r²SCAN+rVV10 predicts that NiBi$_{2}$SiS$_{6}$ (space group I4/mcm) has a mass per unit volume of 5.52 g/cm^3, an energy above the lowest-energy combination of other phases of 272 meV atom⁻¹, a cohesive energy of 3.62 eV atom⁻¹ and a Fermi-level density of states of 0.11 per eV per atom. r2SCAN meta-GGA predicts that PdMgTe$_{2}$ (space group P4/mmm) (spin polarisation off) has a mass per unit volume of 6.82 g/cm^3, a cohesive energy of 3.18 eV atom⁻¹ and a Fermi-level density of states of 0.313 per eV per atom. r²SCAN+rVV10 predicts that VAs2 (space group C2/m) has a mass per unit volume of 7.01 g/cm^3, a cohesive energy of 4.15 eV atom⁻¹ and a Fermi-level density of states of 0.127 per eV per atom. r2SCAN meta-GGA predicts that FeSrO$_{2}$ (space group Cmcm) has a mass per unit volume of 4.89 g/cm^3, an energy above the lowest-energy combination of other phases of 126 meV atom⁻¹ and a cohesive energy of 5.22 eV atom⁻¹. r2SCAN meta-GGA gives Pt$_{3}$C (space group C2/m) a mass per unit volume of 18.10 g/cm^3, an energy above the lowest-energy combination of other phases of 91 meV atom⁻¹, a cohesive energy of 6.07 eV atom⁻¹ and a Fermi-level density of states of 0.77 per eV per atom. r²SCAN+U gives KFe3O5 (space group R3) a mass per unit volume of 3.39 g/cm^3. r2SCAN meta-GGA gives AgCsI$_{2}$ (space group C2/c) a mass per unit volume of 4.50 g/cm^3, an energy above the lowest-energy combination of other phases of 20 meV atom⁻¹ and a cohesive energy of 2.56 eV atom⁻¹. r²SCAN+rVV10 gives In$_{4}$C$_{10}$F$_{7}$ (space group P1) (spin polarisation off) a mass per unit volume of 4.22 g/cm^3 and a cohesive energy of 5.70 eV atom⁻¹. r2SCAN meta-GGA predicts that InLi$_{4}$O$_{2}$ (space group C2/m) has a mass per unit volume of 3.72 g/cm^3, an energy above the lowest-energy combination of other phases of 134 meV atom⁻¹, a cohesive energy of 3.62 eV atom⁻¹ and a Fermi-level density of states of 0.11 per eV per atom. r2SCAN meta-GGA predicts that Mn$_{2}$SiO$_{4}$ (space group I$\bar{4}$2d) has a mass per unit volume of 3.92 g/cm^3, an energy above the lowest-energy combination of other phases of -11 meV atom⁻¹ and a cohesive energy of 5.63 eV atom⁻¹. In the lab, Mn2SiO4 (olivine, Pnma) shows a density of 4.127 g/cm³ (from X-ray cell). r²SCAN+rVV10 gives FeCoRhSbAs4 (space group Pc) a mass per unit volume of 7.89 g/cm^3, an energy above the lowest-energy combination of other phases of 102 meV atom⁻¹, a cohesive energy of 4.11 eV atom⁻¹ and a Fermi-level density of states of 0.21 per eV per atom. r²SCAN+rVV10 gives AuTh$_{3}$AsSe (space group Imm2) a mass per unit volume of 10.65 g/cm^3, an energy above the lowest-energy combination of other phases of 14 meV atom⁻¹, a cohesive energy of 6.11 eV atom⁻¹ and a Fermi-level density of states of 0.45 per eV per atom. r2SCAN meta-GGA gives Ga$_{3}$Sc$_{2}$N$_{5}$ (space group P6$_{3}$mc) a mass per unit volume of 5.27 g/cm^3, an energy above the lowest-energy combination of other phases of 123 meV atom⁻¹ and a cohesive energy of 5.19 eV atom⁻¹. r2SCAN meta-GGA gives CaZnUO5 (space group No. 12) a mass per unit volume of 5.97 g/cm^3, an energy above the lowest-energy combination of other phases of 109 meV atom⁻¹ and a cohesive energy of 5.81 eV atom⁻¹. r²SCAN+U gives CdMn3Ti2O8 (space group P2221) a mass per unit volume of 4.95 g/cm^3 and an energy above the lowest-energy combination of other phases of 26 meV atom⁻¹. r²SCAN+rVV10 gives SiO$_{2}$ (space group Cmc2$_{1}$) a mass per unit volume of 2.01 g/cm^3, an energy above the lowest-energy combination of other phases of 31 meV atom⁻¹ and a cohesive energy of 6.53 eV atom⁻¹. Experiment gives SiO2 (amorphous, fused quartz glass) a density of 2.2 g/cm³ (293 K). Experiment gives SiO2 (α-tridymite) a cohesive energy of 6.3675 eV per atom (0 K). r2SCAN meta-GGA gives NbNi$_{2}$Si (space group Cmcm) a mass per unit volume of 7.80 g/cm^3, an energy above the lowest-energy combination of other phases of 101 meV atom⁻¹, a cohesive energy of 5.63 eV atom⁻¹ and a Fermi-level density of states of 0.79 per eV per atom. r²SCAN+U gives Cr$_{2}$SiO$_{4}$ (space group I$\bar{4}$2m) a mass per unit volume of 3.93 g/cm^3 and an energy above the lowest-energy combination of other phases of 160 meV atom⁻¹. r²SCAN+rVV10 gives CsIBr$_{2}$ (space group Pnma) a mass per unit volume of 4.41 g/cm^3, an energy above the lowest-energy combination of other phases of -51 meV atom⁻¹ and a cohesive energy of 2.44 eV atom⁻¹. When it is measured, the density is 4.25 g/cm³. r²SCAN+U gives FeMnCu$_{2}$Y$_{4}$O$_{10}$ (space group Pm) a mass per unit volume of 5.05 g/cm^3 and an energy above the lowest-energy combination of other phases of 21 meV atom⁻¹. r2SCAN meta-GGA gives Al$_{3}$Ti$_{5}$Ba (space group P2$_{1}$/m) a mass per unit volume of 3.95 g/cm^3, an energy above the lowest-energy combination of other phases of 110 meV atom⁻¹, a cohesive energy of 4.24 eV atom⁻¹ and a Fermi-level density of states of 0.63 per eV per atom. r2SCAN meta-GGA predicts that SrF$_{2}$ (space group Amm2) has a mass per unit volume of 4.76 g/cm^3, an energy above the lowest-energy combination of other phases of 31 meV atom⁻¹ and a cohesive energy of 5.39 eV atom⁻¹. Experimentally, SrF2 (Fm-3m) has a density of 4.24 g/cm³ (293 K). Experimentally, SrF2 (fluorite, Fm-3m) has a cohesive energy of 5.29 eV per atom. r²SCAN+rVV10 predicts that stannite Cu2ZnSiTe4 (space group I-42m) has a mass per unit volume of 5.80 g/cm^3 and a cohesive energy of 3.30 eV atom⁻¹. In experiments on Cu2ZnSiTe4 (I-42m), the density is 5.77 g/cm³ (stannite, 300 K, X-ray). r²SCAN+U predicts that ScVO(PO4) (space group C2/c) has a mass per unit volume of 3.60 g/cm^3 and an energy above the lowest-energy combination of other phases of 35 meV atom⁻¹.